Computed values

| Formula | System | Method | Remark | (+1/-1) charge transition level above the VBM of In$_{0.5}$Ga$_{0.5}$As [eV] |
|---|---|---|---|---|
| interstitial H near the interface of Al2O3 on In0.5Ga0.5As(110) | 0.2 Å into the amorphous Al2O3 from interface 2, the lower (110) face of In0.5Ga0.5As against Al2O3, bonded to 1 As at charge +1, bonded to 1 Al + 1 Ga at charge -1 | r2SCAN | one site in one model; one charge is only metastable; includes a wider rearrangement of the stack; the same calculation in HSE06 missed its lab check | 0.35 |